compound; space group; system; method; remark; substitution energy [eV]
ZnSiSb2; R3m; aluminum substituting for silicon (AlSi), 1 in 13; DFT-PBE; doubtful: it includes the strain energy of another functional's geometry; -0.87
ZrTi3N4; Cmmm; P substituting for N (next to 5 Ti and 1 Zr), 1 in 16; rSCAN; doubtful: it includes the strain energy of another functional's geometry; 3.53
Si6CGe5; Pmm2; Sb substituting for Si (site 2 of 4), 1 in 12; PET-OMat-S (machine-learned potential); -; 0.05
SnAg2BaS4; I222; iron substituting for tin (FeSn), 1 in 4; DFT-PBEsol; -; 0.97